Calculated properties

BEEF-vdW run on Bi5SbAs3Se3 (Cm) (remark: doubtful: it includes the strain energy of another functional's geometry) finished: E_mix (ref. Bi₂AsSe and Sb₂AsSe, both R-3m) = 0.972 meV per atom
BEEF-vdW run on Bi₂Sb₄As₃Se₃ (P-1, no. 2) (remark: doubtful: it includes the strain energy of another functional's geometry) finished: E_mix (ref. Bi₂AsSe and Sb₂AsSe, both R-3m) = 2.465 meV per atom